Relaxed structures from a DFT study of a Ga vacancy near the interface of HfO2 on GaAs(110)

They can include metastable forms and reference structures, such as a clean host or a free molecule. Learned potentials proposed many of the starting structures, and made any amorphous part.

A periodic cell (As48Ga47H4Hf39O78, charge -3), relaxed in r2SCAN:
216
Lattice="11.3358 0 0 0 12.0234 0 -0.0142 0.5917 27.5038" pbc="T T T"
Ga 8.221 2.271 0.188
As 1.226 0.096 0.329
As 6.887 4.381 0.305
As 1.272 4.061 0.424
Ga 2.803 2.046 0.451
Ga 8.698 10.399 0.534
Ga 8.475 6.198 0.647
Ga 2.747 10.194 0.649
As 1.292 8.117 0.721
As 7.33 8.354 0.659
Ga 2.596 6.044 0.832
Ga 5.773 0.104 2.157
As 9.805 2.176 2.221
As 4.263 2.105 2.428
Ga 5.578 4.185 2.432
Ga 0.061 0.25 2.515
Ga 11.263 4.11 2.493
As 4.279 6.242 2.534
Ga 5.614 8.343 2.487
As 9.93 6.177 2.566
As 4.202 10.292 2.552
As 9.98 10.26 2.574
Ga 11.304 8.21 2.808
As 7.025 0.167 4.335
Ga 8.459 2.149 4.315
Ga 2.791 2.071 4.438
As 1.456 4.162 4.407
As 7.041 4.159 4.416
As 1.548 12.02 4.416
Ga 8.423 6.183 4.503
Ga 2.724 6.288 4.507
As 7.048 8.213 4.491
Ga 8.468 10.227 4.498
As 1.592 8.435 4.562
As 4.072 10.186 6.221
Ga 0.05 0.2 6.326
As 9.9 2.172 6.339
As 4.246 2.142 6.439
Ga 5.616 4.168 6.429
Ga 11.319 4.176 6.367
Ga 0.044 8.182 6.411
Ga 5.583 12.083 6.356
As 4.257 6.206 6.463
As 9.909 6.192 6.46
Ga 5.583 8.309 6.48
As 9.947 10.202 6.472
Ga 8.481 2.174 8.335
Ga 2.902 10.207 8.344
As 7.086 12.177 8.337
Ga 2.819 2.146 8.426
As 1.439 4.186 8.365
As 7.06 4.178 8.438
Ga 8.482 6.189 8.443
As 1.399 12.178 8.446
Ga 2.842 6.206 8.459
As 1.432 8.202 8.476
As 7.078 8.205 8.457
Ga 8.532 10.189 8.462
As 9.963 2.195 10.327
Ga 0.051 4.193 10.347
Ga 5.664 12.176 10.315
Ga 5.612 4.173 10.425
As 9.921 6.172 10.447
Ga 5.645 8.24 10.438
As 4.223 2.147 10.465
As 4.248 6.209 10.513
Ga 0.058 8.142 10.488
As 4.181 10.211 10.455
As 9.989 10.156 10.499
Ga 0.029 12.2 10.49
Ga 8.493 2.266 12.243
As 7.266 12.176 12.207
As 1.514 4.165 12.332
As 7.023 4.186 12.437
Ga 8.385 6.209 12.353
As 7.017 8.225 12.464
Ga 8.571 10.116 12.482
Ga 2.749 10.205 12.479
Ga 2.911 2.122 12.564
Ga 2.97 6.142 12.635
As 1.45 8.111 12.565
As 1.363 12.224 12.626
Ga 5.675 12.093 13.939
As 10.011 2.317 14.215
Ga 11.322 4.478 14.155
As 9.669 6.229 14.42
Ga 11.184 8.185 14.417
As 4.145 10.227 14.427
Ga 5.696 4.153 14.523
Ga 5.647 8.242 14.518
As 4.338 2.055 14.574
Ga 11.145 12.212 14.617
As 9.8 10.182 14.695
As 4.291 6.174 14.769
H 8.963 2.361 15.308
O 1.142 5.019 15.461
O 6.503 11.684 15.604
H 6.581 8.47 15.751
O 7.032 4.122 15.968
O 0.409 8.004 16.333
O 0.09 0.717 16.529
Hf 4.373 11.933 16.616
Hf 8.337 5.611 16.74
Hf 1.57 6.246 16.831
O 8.666 7.904 17.227
O 9.084 3.821 17.313
Hf 10.248 9.073 17.333
O 6.539 6.3 17.438
Hf 7.235 11.611 17.395
O 3.089 1.192 17.486
O 5.864 1.199 17.477
O 2.741 10.754 17.493
Hf 10.4 2.326 17.648
Hf 6.931 2.87 17.631
O 3.238 7.493 17.644
O 8.535 1.315 17.708
O 2.895 4.92 17.729
O 5.38 10.515 17.775
O 8.988 10.667 17.833
O 5.098 3.783 17.854
Hf 4.644 5.95 18.015
O 0.251 5.541 18.074
Hf 1.302 12.188 18.073
O 1.087 2.473 18.216
Hf 3.22 3.023 18.399
Hf 3.716 9.298 18.492
O 0.087 10.417 18.677
O 8.724 5.953 18.75
Hf 7.425 7.571 18.94
O 10.816 0.935 19.144
O 10.629 7.945 19.068
O 5.287 7.764 19.23
O 7.246 11.797 19.505
Hf 9.32 11.707 19.625
O 7.167 3.228 19.668
O 10.425 3.467 19.69
Hf 10.553 5.942 19.661
O 2.163 9.075 19.874
O 7.699 9.282 19.884
O 1.941 0.677 19.996
O 4.36 2.144 20.045
O 4.943 5.233 19.98
O 2.268 3.748 20.069
O 4.222 10.361 20.228
Hf 0.171 9.154 20.388
Hf 0.727 2.416 20.452
Hf 6.291 10.476 20.677
O 7.258 6.828 20.84
O 8.933 1.256 20.986
Hf 8.786 3.402 20.952
Hf 5.542 3.453 20.989
O 0.679 6.397 21.048
O 10.142 10.605 21.095
O 9.414 5.295 21.244
Hf 3.498 0.596 21.258
Hf 5.268 6.782 21.288
O 3.296 7.065 21.446
Hf 2.262 5.172 21.579
O 5.427 12.098 21.634
O 10.055 8.046 21.703
Hf 3.135 9.162 21.765
O 5.303 8.818 21.886
O 0.167 1.285 22.093
O 0.88 3.706 22.115
O 7.23 4.341 22.136
O 4.122 4.303 22.249
O 1.149 8.917 22.241
O 7.55 10.864 22.348
O 2.898 1.888 22.574
Hf 8.181 6.271 22.609
O 3.049 11.062 22.57
O 5.924 2.315 22.706
Hf 9.21 9.575 22.773
Hf 9.675 0.884 22.885
O 9.337 2.991 22.863
Hf 0.209 7.257 23.105
O 5.883 6.503 23.195
O 1.788 5.89 23.395
O 7.743 8.275 23.355
Hf 6.257 12.281 23.43
O 9.998 6.055 23.634
Hf 0.932 2.435 23.766
O 10.032 11.145 23.817
Hf 5.785 8.637 23.94
O 3.536 8.804 23.947
O 7.919 1.143 24.05
Hf 4.234 3.051 23.977
Hf 7.64 3.192 24.059
O 10.273 8.604 24.203
O 5.538 10.6 24.293
O 4.585 0.961 24.493
O 7.819 5.344 24.507
O 10.707 1.451 24.625
Hf 3.395 11.389 24.575
O 1.723 12.476 24.66
O 2.427 3.232 24.82
O 4.027 5.038 24.815
O 0.186 4.224 24.885
O 5.937 3.52 25.019
O 0.892 7.28 25.176
Hf 2.046 5.264 25.326
Hf 5.836 5.67 25.265
O 0.977 9.9 25.312
Hf 9.839 5.103 25.418
Hf -0.011 11.686 25.452
O 5.69 7.612 25.584
Hf 2.552 8.555 25.725
O 8.834 3.391 25.786
Hf 10.741 8.593 26.136
O 3.444 10.327 26.296
O 3.121 6.769 26.428
O 9.74 6.812 26.572
O 10.029 10.443 26.607
H 3.829 2.656 26.773
H 6.448 8.984 26.946
As 7.058 0.721 27.479

A periodic cell (As48Ga47H4Hf39O78, charge -2, net moment 1 μB), relaxed in r2SCAN:
216
Lattice="11.3358 0 0 0 12.0234 0 -0.0142 0.5917 27.5038" pbc="T T T"
Ga 8.224 2.262 0.151
As 1.248 0.09 0.308
As 6.897 4.376 0.299
Ga 2.806 2.053 0.45
As 1.288 4.058 0.428
Ga 8.697 10.382 0.511
Ga 8.48 6.193 0.644
Ga 2.755 10.177 0.633
As 1.294 8.112 0.718
As 7.319 8.346 0.665
Ga 2.604 6.045 0.821
Ga 5.79 0.096 2.15
As 9.815 2.166 2.22
Ga 0.038 0.198 2.434
As 4.294 2.111 2.409
Ga 5.607 4.195 2.42
Ga 11.278 4.096 2.479
As 4.291 6.248 2.524
Ga 5.611 8.354 2.495
As 9.935 6.158 2.564
As 9.971 10.228 2.566
As 4.189 10.311 2.552
Ga 11.313 8.185 2.793
As 7.03 0.166 4.334
Ga 8.47 2.137 4.308
As 1.449 0.183 4.441
Ga 2.899 2.135 4.439
As 1.456 4.168 4.405
As 7.055 4.159 4.414
Ga 8.433 6.181 4.5
Ga 2.759 6.291 4.497
As 7.052 8.219 4.489
Ga 8.472 10.231 4.499
As 1.581 8.43 4.561
As 4.054 10.224 6.218
As 9.912 2.172 6.329
Ga 0.022 0.16 6.434
Ga 0 4.174 6.377
Ga 5.641 4.185 6.43
Ga 0.056 8.166 6.424
Ga 5.601 12.091 6.362
As 4.274 2.157 6.463
As 4.26 6.217 6.464
As 9.911 6.184 6.458
Ga 5.572 8.32 6.459
As 9.938 10.176 6.481
Ga 8.491 2.17 8.34
As 7.091 12.178 8.34
Ga 2.822 2.159 8.438
As 1.443 4.194 8.37
As 7.071 4.183 8.435
Ga 8.479 6.199 8.439
As 7.059 8.214 8.444
Ga 2.909 10.205 8.358
Ga 2.848 6.212 8.468
As 1.436 8.205 8.482
Ga 8.527 10.185 8.479
As 1.413 12.181 8.483
As 9.962 2.2 10.328
Ga 0.047 4.201 10.349
Ga 5.667 12.179 10.322
Ga 5.617 4.174 10.426
As 9.916 6.181 10.44
Ga 5.644 8.24 10.441
As 4.227 2.15 10.467
As 4.252 6.209 10.511
Ga 0.058 8.145 10.495
As 4.185 10.214 10.46
As 9.987 10.158 10.502
Ga 0.02 12.204 10.517
Ga 8.489 2.27 12.246
As 7.266 12.18 12.207
As 1.511 4.169 12.327
As 7.022 4.189 12.434
Ga 8.383 6.212 12.352
As 7.017 8.226 12.459
Ga 8.567 10.118 12.488
Ga 2.744 10.206 12.482
Ga 2.907 2.127 12.566
Ga 2.969 6.142 12.636
As 1.449 8.112 12.562
As 1.362 12.226 12.633
Ga 5.669 12.097 13.936
As 10.01 2.322 14.21
Ga 11.319 4.483 14.15
As 9.666 6.232 14.413
Ga 11.18 8.187 14.414
As 4.146 10.227 14.421
Ga 5.692 4.156 14.521
Ga 5.644 8.243 14.512
As 4.334 2.06 14.569
Ga 11.135 12.216 14.62
As 9.795 10.184 14.688
As 4.289 6.177 14.76
H 8.96 2.371 15.299
O 1.146 5.029 15.446
O 6.496 11.685 15.599
H 6.585 8.469 15.74
O 7.027 4.125 15.96
O 0.406 8.008 16.324
O 0.086 0.718 16.521
Hf 4.37 11.932 16.615
Hf 8.332 5.614 16.736
Hf 1.567 6.248 16.825
O 8.663 7.901 17.221
O 9.077 3.823 17.308
Hf 10.244 9.071 17.33
O 6.534 6.301 17.433
Hf 7.234 11.614 17.389
O 3.086 1.192 17.479
O 5.859 1.2 17.472
O 2.737 10.754 17.487
Hf 10.395 2.329 17.644
Hf 6.927 2.871 17.624
O 3.236 7.493 17.637
O 8.532 1.316 17.697
O 2.891 4.92 17.721
O 5.095 3.784 17.85
O 5.377 10.515 17.773
O 8.984 10.665 17.824
Hf 4.641 5.949 18.012
O 0.243 5.539 18.061
Hf 1.299 12.19 18.066
O 1.084 2.471 18.209
Hf 3.215 3.023 18.392
Hf 3.712 9.298 18.485
O 8.719 5.953 18.746
O 0.079 10.419 18.676
Hf 7.422 7.572 18.935
O 10.813 0.936 19.138
O 10.628 7.944 19.062
O 5.283 7.764 19.229
O 7.247 11.797 19.497
Hf 9.322 11.702 19.616
O 7.163 3.227 19.662
O 10.422 3.467 19.683
Hf 10.55 5.939 19.652
O 2.159 9.073 19.869
O 7.698 9.282 19.881
O 1.936 0.676 19.991
O 4.354 2.143 20.041
O 4.935 5.232 19.977
O 2.262 3.748 20.062
O 4.216 10.364 20.223
Hf 0.723 2.414 20.445
Hf 0.168 9.153 20.381
Hf 6.287 10.478 20.666
O 7.255 6.827 20.834
Hf 8.782 3.4 20.942
O 8.932 1.255 20.979
Hf 5.537 3.452 20.979
O 0.675 6.393 21.043
O 10.138 10.604 21.092
O 9.412 5.292 21.237
Hf 3.495 0.592 21.251
Hf 5.264 6.785 21.279
O 3.292 7.064 21.445
Hf 2.261 5.169 21.57
O 5.426 12.101 21.626
O 10.05 8.042 21.696
Hf 3.131 9.161 21.756
O 5.299 8.819 21.881
O 0.165 1.282 22.089
O 0.881 3.702 22.113
O 7.226 4.34 22.128
O 4.117 4.295 22.244
O 1.145 8.916 22.237
O 7.546 10.861 22.343
O 2.896 1.88 22.575
Hf 8.181 6.268 22.597
O 3.05 11.06 22.568
O 5.927 2.316 22.706
Hf 9.204 9.573 22.763
Hf 9.671 0.886 22.876
O 9.332 2.99 22.857
Hf 0.207 7.254 23.092
O 5.878 6.501 23.191
O 7.741 8.271 23.349
O 1.784 5.888 23.389
Hf 6.258 12.277 23.421
O 9.996 6.053 23.628
Hf 0.934 2.428 23.759
O 10.032 11.142 23.81
Hf 5.788 8.639 23.931
O 3.535 8.803 23.941
O 7.916 1.141 24.047
Hf 4.229 3.047 23.97
Hf 7.624 3.188 24.038
O 10.268 8.601 24.197
O 5.536 10.599 24.292
O 4.586 0.959 24.491
O 7.816 5.337 24.497
O 10.707 1.448 24.619
Hf 3.4 11.387 24.568
O 1.721 12.466 24.66
O 2.425 3.225 24.824
O 4.019 5.038 24.802
O 0.183 4.223 24.89
O 5.93 3.522 25.017
Hf 5.829 5.673 25.241
O 0.888 7.276 25.173
Hf 2.041 5.26 25.312
O 0.974 9.89 25.312
Hf 9.829 5.1 25.405
Hf 11.318 11.677 25.43
O 5.685 7.613 25.577
Hf 2.554 8.548 25.706
O 8.827 3.384 25.783
Hf 10.741 8.585 26.121
O 3.442 10.319 26.294
O 3.118 6.765 26.425
O 9.736 6.806 26.571
O 10.025 10.436 26.604
H 3.839 2.654 26.782
H 6.44 8.94 26.948
As 7.06 0.711 27.475

A periodic cell (As48Ga47H4Hf39O78, charge -1), relaxed in r2SCAN:
216
Lattice="11.3358 0 0 0 12.0234 0 -0.0142 0.5917 27.5038" pbc="T T T"
Ga 8.243 2.25 0.13
As 1.271 0.079 0.323
As 6.919 4.367 0.301
As 1.313 4.046 0.434
Ga 2.824 2.041 0.454
Ga 8.725 10.37 0.509
Ga 8.505 6.18 0.641
Ga 2.776 10.161 0.631
As 1.31 8.106 0.725
As 7.346 8.335 0.659
Ga 2.618 6.038 0.815
Ga 5.807 0.084 2.143
As 9.853 2.139 2.231
As 4.31 2.107 2.416
Ga 5.628 4.183 2.409
Ga 0.104 0.154 2.465
Ga 11.3 4.076 2.47
As 4.312 6.246 2.515
Ga 5.633 8.347 2.469
As 9.959 6.146 2.567
As 9.994 10.218 2.578
As 4.208 10.304 2.56
Ga 0.006 8.171 2.791
As 7.048 0.165 4.328
Ga 8.498 2.126 4.299
Ga 2.918 2.124 4.442
As 1.464 4.164 4.404
As 7.071 4.158 4.408
As 1.522 0.138 4.495
Ga 8.457 6.168 4.493
Ga 2.781 6.271 4.477
As 7.07 8.221 4.47
Ga 8.496 10.227 4.504
As 1.607 8.427 4.574
As 4.068 10.255 6.247
As 9.924 2.18 6.324
Ga 5.618 12.13 6.345
Ga 0.047 0.16 6.443
Ga 0.017 4.176 6.376
Ga 5.667 4.188 6.425
Ga 0.072 8.164 6.425
Ga 5.581 8.29 6.414
As 4.282 2.184 6.469
As 4.259 6.218 6.459
As 9.918 6.191 6.457
As 9.951 10.184 6.487
Ga 8.499 2.173 8.335
As 7.085 12.187 8.338
Ga 2.831 2.168 8.45
As 1.446 4.204 8.371
As 7.076 4.196 8.434
Ga 8.479 6.209 8.429
As 7.042 8.235 8.426
Ga 2.888 10.218 8.375
Ga 2.854 6.217 8.472
As 1.435 8.212 8.487
Ga 8.529 10.192 8.475
As 1.404 12.201 8.505
As 9.954 2.213 10.327
Ga 0.04 4.213 10.344
Ga 5.665 12.192 10.328
Ga 5.62 4.182 10.43
As 9.905 6.199 10.433
Ga 5.638 8.247 10.434
As 4.226 2.163 10.473
As 4.251 6.218 10.507
Ga 0.052 8.156 10.499
As 4.183 10.227 10.461
As 9.977 10.171 10.501
Ga 0.01 12.215 10.537
Ga 8.482 2.285 12.248
As 7.261 12.193 12.207
As 1.499 4.183 12.32
Ga 8.375 6.225 12.35
As 7.016 4.204 12.436
As 7.008 8.24 12.449
Ga 8.56 10.129 12.492
Ga 2.731 10.219 12.483
Ga 2.898 2.141 12.572
Ga 2.961 6.152 12.632
As 1.44 8.125 12.559
As 1.352 12.241 12.642
Ga 5.661 12.112 13.937
Ga 11.309 4.498 14.147
As 10.001 2.338 14.205
As 9.657 6.247 14.406
Ga 11.171 8.198 14.415
As 4.139 10.239 14.413
Ga 5.683 4.168 14.526
Ga 5.632 8.252 14.502
As 4.324 2.075 14.57
Ga 11.118 12.23 14.63
As 4.277 6.19 14.748
As 9.783 10.195 14.684
H 8.946 2.397 15.288
O 1.14 5.046 15.435
O 6.485 11.694 15.597
H 6.583 8.476 15.72
O 7.02 4.136 15.956
O 0.4 8.019 16.317
O 0.081 0.727 16.518
Hf 4.369 11.936 16.62
Hf 8.327 5.625 16.736
Hf 1.567 6.256 16.823
O 8.66 7.905 17.218
O 9.071 3.831 17.304
Hf 10.242 9.074 17.335
O 6.529 6.311 17.432
Hf 7.237 11.625 17.386
O 3.084 1.198 17.478
O 5.857 1.208 17.471
O 2.735 10.759 17.488
Hf 10.392 2.34 17.65
Hf 6.927 2.879 17.622
O 3.237 7.498 17.638
O 8.53 1.324 17.688
O 2.892 4.925 17.711
O 5.377 10.521 17.772
O 8.985 10.672 17.818
O 5.095 3.793 17.854
Hf 4.639 5.953 18.02
O 0.242 5.545 18.055
Hf 1.297 12.197 18.066
O 1.083 2.474 18.208
Hf 3.214 3.029 18.389
Hf 3.711 9.303 18.486
O 8.719 5.96 18.745
O 0.074 10.425 18.68
Hf 7.423 7.579 18.937
O 10.811 0.94 19.136
O 10.629 7.948 19.061
O 5.284 7.77 19.235
O 7.25 11.8 19.493
Hf 10.551 5.942 19.649
Hf 9.326 11.7 19.616
O 7.164 3.23 19.661
O 10.422 3.469 19.678
O 2.16 9.078 19.87
O 7.705 9.288 19.883
O 1.937 0.68 19.991
O 4.352 2.147 20.042
O 4.931 5.238 19.982
O 2.261 3.754 20.058
O 4.216 10.37 20.225
Hf 0.725 2.416 20.445
Hf 0.17 9.157 20.383
Hf 6.289 10.483 20.663
O 7.257 6.831 20.834
Hf 8.784 3.399 20.941
O 8.937 1.255 20.981
Hf 5.538 3.454 20.976
O 0.677 6.395 21.043
O 10.142 10.607 21.097
Hf 3.498 0.592 21.249
O 9.415 5.292 21.234
Hf 5.267 6.792 21.28
O 3.295 7.068 21.449
Hf 2.266 5.171 21.567
O 5.431 12.107 21.623
O 10.053 8.044 21.697
Hf 3.134 9.165 21.755
O 5.303 8.825 21.884
O 0.171 1.284 22.091
O 0.889 3.702 22.115
O 7.228 4.342 22.126
O 4.118 4.291 22.245
O 1.148 8.92 22.24
O 7.549 10.861 22.343
O 2.901 1.877 22.581
Hf 8.187 6.269 22.593
O 3.059 11.062 22.573
O 5.936 2.319 22.708
Hf 9.208 9.575 22.762
Hf 9.677 0.888 22.877
O 9.335 2.992 22.858
Hf 0.212 7.254 23.087
O 5.881 6.503 23.193
O 1.788 5.89 23.388
O 7.747 8.271 23.35
Hf 6.265 12.277 23.418
O 10.002 6.053 23.624
Hf 0.944 2.426 23.758
O 10.041 11.142 23.814
Hf 5.798 8.644 23.93
O 3.542 8.805 23.943
O 7.922 1.141 24.05
Hf 4.234 3.046 23.969
Hf 7.62 3.187 24.027
O 10.269 8.6 24.2
O 5.545 10.602 24.298
O 4.597 0.961 24.494
O 7.822 5.333 24.493
O 10.718 1.448 24.622
Hf 3.414 11.389 24.569
O 1.73 12.462 24.671
O 2.433 3.222 24.832
O 4.023 5.041 24.797
O 0.19 4.223 24.894
O 5.934 3.526 25.02
Hf 5.833 5.676 25.228
O 0.896 7.275 25.176
Hf 2.046 5.258 25.306
O 0.981 9.883 25.32
Hf 9.832 5.096 25.395
Hf -0.012 11.674 25.424
O 5.691 7.615 25.579
Hf 2.567 8.545 25.698
O 8.831 3.38 25.785
Hf 10.752 8.578 26.116
O 3.451 10.314 26.299
O 3.124 6.763 26.427
O 9.751 6.793 26.574
O 10.038 10.433 26.612
H 3.859 2.634 26.792
H 6.475 8.928 26.936
As 7.084 0.7 27.482

A periodic cell (As48Ga47H4Hf39O78, net moment 1 μB), relaxed in r2SCAN:
216
Lattice="11.3358 0 0 0 12.0234 0 -0.0142 0.5917 27.5038" pbc="T T T"
Ga 8.245 2.258 0.106
As 1.252 0.058 0.326
As 6.966 4.388 0.32
Ga 2.8 2.014 0.436
As 1.301 4.019 0.424
Ga 8.668 10.354 0.427
Ga 2.773 10.156 0.617
Ga 8.592 6.192 0.697
As 1.306 8.109 0.745
As 7.343 8.295 0.66
Ga 2.57 6.023 0.804
Ga 5.829 0.075 2.094
As 9.82 2.168 2.218
Ga 11.308 0.169 2.403
As 4.307 2.043 2.389
Ga 5.659 4.126 2.406
As 4.336 6.218 2.447
Ga 11.306 4.086 2.454
Ga 5.66 8.351 2.49
As 9.879 10.241 2.533
As 4.244 10.292 2.523
As 10.086 6.224 2.632
Ga 0.074 8.373 2.822
As 7.031 0.167 4.299
Ga 8.484 2.132 4.3
Ga 2.951 1.828 4.427
As 1.458 3.922 4.409
As 7.088 4.159 4.409
Ga 3.098 5.735 4.45
Ga 8.506 6.172 4.497
As 7.088 8.181 4.474
Ga 8.446 10.23 4.508
As 1.313 11.863 4.476
As 1.694 9.198 4.616
As 9.897 2.205 6.33
Ga 5.644 12.118 6.325
Ga 5.671 4.113 6.416
Ga 0.015 4.193 6.395
As 10.027 6.278 6.411
Ga 5.646 8.211 6.435
Ga 0.092 8.397 6.394
As 4.164 10.145 6.4
Ga 11.264 0.173 6.486
As 4.254 2.101 6.476
As 4.254 6.169 6.508
As 9.823 10.232 6.537
Ga 8.475 2.165 8.337
As 1.432 4.162 8.383
As 7.085 4.196 8.419
Ga 8.542 6.211 8.401
As 7.053 12.17 8.358
Ga 2.812 2.131 8.47
Ga 2.798 6.184 8.507
As 1.401 8.189 8.483
As 7.05 8.18 8.461
Ga 2.82 10.187 8.451
Ga 8.466 10.18 8.544
As 1.371 12.177 8.493
As 9.934 2.19 10.325
Ga 5.637 12.196 10.345
Ga 0.028 4.184 10.363
Ga 5.613 4.185 10.423
As 9.903 6.166 10.438
As 4.213 2.163 10.478
As 4.225 6.203 10.512
Ga 0.024 8.137 10.512
Ga 5.616 8.221 10.451
As 4.181 10.214 10.479
As 9.961 10.151 10.518
Ga 11.326 12.2 10.544
As 7.249 12.181 12.205
Ga 8.466 2.274 12.25
As 1.485 4.167 12.331
As 7.001 4.193 12.43
Ga 8.36 6.21 12.351
As 6.998 8.225 12.452
Ga 8.544 10.119 12.508
Ga 2.708 10.208 12.502
Ga 2.885 2.136 12.584
Ga 2.939 6.139 12.645
As 1.427 8.112 12.557
As 1.339 12.234 12.64
Ga 5.651 12.107 13.938
As 9.984 2.333 14.203
Ga 11.292 4.492 14.155
As 9.645 6.243 14.402
Ga 11.156 8.194 14.416
As 4.135 10.23 14.413
Ga 5.672 4.166 14.528
Ga 5.62 8.242 14.505
As 4.318 2.069 14.569
Ga 11.104 12.23 14.634
As 4.265 6.184 14.745
As 9.773 10.192 14.685
H 8.927 2.389 15.285
O 1.13 5.046 15.433
O 6.477 11.69 15.594
H 6.578 8.468 15.717
O 7.011 4.138 15.952
O 0.392 8.019 16.311
O 0.076 0.731 16.514
Hf 4.365 11.937 16.622
Hf 8.319 5.629 16.735
Hf 1.562 6.257 16.819
O 8.655 7.906 17.215
O 9.063 3.834 17.301
Hf 10.236 9.076 17.334
O 6.522 6.314 17.432
Hf 7.234 11.628 17.382
O 3.081 1.201 17.476
O 5.853 1.21 17.466
O 2.732 10.762 17.485
Hf 10.387 2.346 17.648
Hf 6.922 2.881 17.62
O 3.233 7.501 17.634
O 8.527 1.327 17.686
O 2.888 4.927 17.706
O 5.374 10.524 17.775
O 8.981 10.674 17.816
O 5.091 3.796 17.856
Hf 4.634 5.956 18.023
O 0.239 5.549 18.054
Hf 1.292 12.202 18.063
O 1.079 2.479 18.204
Hf 3.209 3.033 18.385
Hf 3.705 9.306 18.483
O 8.713 5.964 18.745
O 0.071 10.43 18.676
Hf 7.417 7.585 18.935
O 10.808 0.946 19.134
O 10.623 7.954 19.059
O 5.277 7.773 19.238
O 7.247 11.809 19.489
Hf 10.547 5.949 19.645
Hf 9.322 11.707 19.611
O 7.16 3.235 19.66
O 10.418 3.476 19.674
O 2.156 9.081 19.867
O 7.697 9.294 19.881
O 1.932 0.687 19.989
O 4.347 2.153 20.043
O 4.922 5.243 19.984
O 2.257 3.76 20.055
O 4.208 10.378 20.224
Hf 0.721 2.423 20.44
Hf 0.166 9.166 20.377
Hf 6.282 10.493 20.654
O 7.253 6.838 20.835
Hf 8.781 3.407 20.936
O 8.934 1.263 20.979
Hf 5.533 3.461 20.97
O 0.674 6.402 21.043
O 10.135 10.613 21.092
Hf 3.493 0.599 21.246
O 9.415 5.298 21.233
Hf 5.263 6.799 21.279
O 3.292 7.077 21.45
Hf 2.265 5.177 21.56
O 5.429 12.119 21.619
O 10.046 8.048 21.695
Hf 3.129 9.173 21.749
O 5.298 8.833 21.883
O 0.171 1.292 22.09
O 0.891 3.709 22.114
O 7.226 4.352 22.125
O 4.116 4.299 22.248
O 1.142 8.933 22.238
O 7.543 10.866 22.341
O 2.902 1.882 22.587
Hf 8.19 6.277 22.587
O 3.06 11.069 22.576
O 5.939 2.331 22.713
Hf 9.203 9.585 22.755
Hf 9.676 0.901 22.872
O 9.333 3.002 22.857
Hf 0.211 7.261 23.076
O 5.88 6.512 23.197
O 1.788 5.9 23.384
O 7.746 8.279 23.352
Hf 6.267 12.286 23.411
O 10.004 6.062 23.623
Hf 0.949 2.433 23.753
O 10.043 11.15 23.806
Hf 5.801 8.66 23.921
O 3.538 8.813 23.94
O 7.921 1.151 24.049
Hf 4.235 3.058 23.968
Hf 7.612 3.197 24.015
O 10.263 8.606 24.197
O 5.543 10.614 24.298
O 4.602 0.974 24.496
O 7.824 5.341 24.491
O 10.719 1.457 24.621
Hf 3.421 11.405 24.565
O 1.728 12.463 24.675
O 2.435 3.232 24.834
O 4.021 5.058 24.8
O 0.193 4.231 24.892
O 5.933 3.545 25.028
Hf 5.836 5.694 25.211
O 0.898 7.285 25.176
Hf 2.044 5.269 25.294
O 0.979 9.883 25.341
Hf 9.833 5.102 25.389
Hf 11.319 11.682 25.412
O 5.668 7.631 25.574
Hf 2.575 8.556 25.685
O 8.833 3.387 25.784
Hf 10.752 8.582 26.101
O 3.45 10.326 26.299
O 3.107 6.774 26.445
O 9.767 6.79 26.588
O 10.018 10.433 26.594
H 3.848 2.608 26.79
H 6.454 8.76 26.955
As 7.069 0.715 27.437
